{"compound": "orthorhombic (H3O)LiSO4", "space_group": "Pna21", "method": "r2SCAN meta-GGA", "ν of the strongest IR band [cm⁻¹]": 2552, "integrated IR intensity (strongest peak) [km/mol]": 3086, "total integrated IR intensity [km/mol]": 14400, "highest longitudinal-optic (LO) polar mode frequency [cm⁻¹]": 3019}
{"compound": "Mn2GaCr3S8", "space_group": "R-3m", "method": "r2SCAN and PBEsol+U", "ν of the strongest IR band [cm⁻¹]": 313, "integrated IR intensity (strongest peak) [km/mol]": 1173, "total integrated IR intensity [km/mol]": 4169, "highest longitudinal-optic (LO) polar mode frequency [cm⁻¹]": 381}